Calculations on a two-dimensional structure of GaInSSe with HSE06 (remark: doubtful) yield an electron affinity χ of 4.25 eV.
Calculations on a zinc metagermanate(100) slab (Pnma) (film thickness 7.6 Å) with vdW-DF-C09 yield a valence band maximum below the vacuum level of 6.50 eV.
Calculations on the (101) surface of MnRu5Ga4 (P4/mmm) (11.7 Å film) with r2SCAN+rVV10 (remark: doubtful) yield a density of states N(E) averaged over approximately EF ± 0.2 eV of 0.643 states/eV per atom, a spin polarisation in the vicinity of the Fermi level of 20.11 % and a max. atomic spin moment ms of 3.766 Bohr magnetons.
With r2SCAN+rVV10, we obtain for nickel replacing manganese in Al8Mn4Ca (I4/mmm) (dopant: Ni, 25%) a density of states N(E) averaged over approximately EF ± 0.4 eV of 0.437 states/eV per atom, a spin polarisation in the vicinity of the Fermi level of -29.54 %, a total spin moment ms of the cell of 8.84 Bohr magnetons and a max. atomic spin moment ms of 3.212 Bohr magnetons.
With r2SCAN, we obtain for Cd2K2F2BrCl3 (Pm) a mixing energy relative to KCdFCl2 and KCdFBr2 in the P21/m structure of 3.429 meV atom⁻¹.
With WC, we obtain for the (001) surface of NaFeGe2O6 (C2/c) (5.3 Å film) (remark: not the ground state) a valence band maximum below the vacuum level of 6.32 eV.
Calculations on Pt3Ti3Ge2Si (P-62m) with PET-OMat-S (machine-learned potential) yield a cell volume per atom of 15.6 Å3/atom.
With PET-OMAD-S (machine-learned potential), we obtain for Pd5Pt (P-6m2) an isotropic shear modulus μ (Hill approximation) of 39.62 GPa, an E_VRH of 111.8 GPa, an elastic stiffness c11 of 283.7 GPa, an elastic stiffness c12 of 208.5 GPa, an elastic stiffness c13 of 151.7 GPa and an elastic stiffness c33 of 296.2 GPa.
Calculations on V2Ti2Ta3C7 (R-3m) with r2SCAN+SOC yield a density of states N(E) averaged over approximately EF ± 0.4 eV of 0.342 states/eV per atom.
Calculations on a RhMnTiGe(110) slab (F-43m) (film thickness 10.5 Å) with BEEF-vdW yield an E_vac − EF of 4.56 eV.
Calculations on a thin film exposing the (11-20) face of HgSrO2 (slab thickness of about 12 Å) with r2SCAN yield a calculated band-gap energy of 2.47 eV.
Calculations on a GaRbP(010) slab (C2/m) (film thickness 5.9 Å) with r2SCAN yield an electron affinity χ of 2.24 eV.
Calculations on a neutral N vacancy in VNCl4 (P-1) (36-atom cell) with r2SCAN+D3(BJ) yield a total spin moment ms of the cell of 1 Bohr magnetons and a max. atomic spin moment ms of 0.969 Bohr magnetons.
Calculations on Ir2Hf2La (I4/mmm) with r2SCAN+SOC yield a density of states N(E) averaged over approximately EF ± 0.4 eV of 0.759 states/eV per atom.
Calculations on tin replacing ruthenium in RuLaBa2O6 (R-3) (1 of 4 replaced) with r2SCAN (remark: not the ground state) yield a total spin moment ms of the cell of 8 Bohr magnetons and a max. atomic spin moment ms of 1.621 Bohr magnetons.
Calculations on the (110) surface of TiTaNb2N4 (P4mm) (6.5 Å film) with HSE06 yield a density of states N(E) averaged over approximately EF ± 0.2 eV of 0.225 states/eV per atom.
Calculations on a neutral zinc vacancy defect (site 2 of 3) in Zn3MgS3Te (Pm) (32-atom simulation cell, with respect to the elemental phases) with r2SCAN+D4 yield an E_form of 3.39 eV.
With PBEsol, we obtain for lanthanum replacing vanadium in Rh3V (Pm-3m) (1 of 8 replaced) a substitution energy of 0.88 eV.
Calculations on AlGaIrCa (R3m) with vdW-DF-cx (remark: doubtful: it includes the strain energy of another functional's geometry) yield a ΔEf of -0.56 eV/atom.
Calculations on the (100) surface of SrRuPF (P4/nmm) (10.0 Å film) with r2SCAN+SOC yield an E_vac − EF of 3.52 eV.
With HSE06, we obtain for boron replacing carbon (site 1 of 8) in NbZr3Si4C8 (Pm) (1 of 16 replaced) (remark: doubtful: it includes the strain energy of another functional's geometry) a substitution energy of 0.77 eV.
With HSE06+D3, we obtain for a two-dimensional structure of hafnium triselenide (P2_1/m) (thickness 1 layer) a valence band maximum below the vacuum level of 5.80 eV.
Calculations on arsenic replacing selenium in a sheet of Sn3S4Se2 (dopant: As, 16.7%) with PBEsol+D3(BJ) yield an E_vac − EF of 6.03 eV.
Calculations on the (010) surface of MgCd2Hg2Te5 (Imm2) (9.2 Å film) with HSE06 yield a calculated band-gap energy of 1.82 eV.